Computed values

- cesium titanium phosphide CsTi₂P₂ in I4/mmm, No. 139, lattice parameters set to CsMn₂P₂ values: DFT-PBEsol DOS near E_F (about ±0.2 eV) 0.843 states/eV per atom
- iridium ruthenium oxide IrRu₃O₈ in Cmmm, No. 65: DFT-PBE density 8.046 g/cm³, average nearest-neighbor distance 1.961 angstrom, a 6.397 angstrom, cell parameter along the b axis 6.399 angstrom, unit-cell edge length c 6.286 angstrom, ⟨d⟩ from the Ir site to its 6 NNs 2.000 angstrom
- beta-lithium aluminide, under uniaxial strain of +3% in the [001] direction, other dimensions fixed: PET-OMAD-S (machine-learned potential) elastic strain energy 2.798 meV per atom, uniaxial stress (tension positive) 1.837 GPa
- lanthanum nickel silicide LaNi₂Si in R-3m, No. 166: PW91 DOS near E_F (about ±0.2 eV) 0.714 states/eV per atom, mean magnitude of the group velocity on the Fermi surface 4.174 10⁵ m/s